* α-cristobalite SiO2(101) with 4.9 single silanols per nm², Cl atom (in ClH3NSi; bonded to Si) of the adsorbed product of the step O-SiHCl2* + NH3 → O-SiHCl(NH2)* + HCl (earlier: SiHCl3 binds at O-H and loses Cl as HCl), coverage 0.61 per nm²: r2SCAN ΔSCF on r2SCAN+rVV10 geometries (remark: its lab check passed, but had no case like this; the product may have lower forms) BE(Cl 2p3/2) relative to E_vac of the surface prior to adsorption (single-line experimental calibration) 206.00 eV
* fluorinated (001) surface of monoclinic HfO2 with a bridging F coverage of 7.6 nm⁻², Cl atom (bonded to Cl, and to Hf of the surface) of intact adsorbed Cl2, coverage 0.95 per nm²: r2SCAN ΔSCF on r2SCAN+rVV10 geometries (remark: its lab check passed, but had no case like this; one of several forms of this termination; the surface is metastable, as it has a lower form; less sure, as electrons probably drifted into a level that the hole pulls down) BE(Cl 2p3/2) relative to E_vac of the surface prior to adsorption (single-line experimental calibration) 206.93 eV